Calculated properties

monoclinic strontium monoaluminate, temperature: 600, mass of: Sr, mass: 10.0 / Boltzmann equation in r2SCAN, with Sr's mass set to 10 / average lattice thermal conductivity at 600 K (BTE, r2SCAN) with the atomic mass of one element changed: 2.62 W/m·K / maximum directional κL at 600 K from the r2SCAN phonon Boltzmann transport equation with one element's mass modified: 2.87 W/m·K / smallest principal component of the lattice thermal conductivity tensor at 600 K from the Boltzmann transport equation with r²SCAN and a modified mass for one element: 2.36 W/m·K / κL,max/κL,min at 600 K (r²SCAN, BTE, mass of one element modified): 1.21 / mean phonon thermal conductivity of the isotopically pure crystal at 600 K from the Boltzmann transport equation in r2SCAN, with the mass of one element altered: 2.62 W/m·K / mean relative phonon linewidth at 600 K (BTE, r2SCAN, one element's mass changed): 4.88 %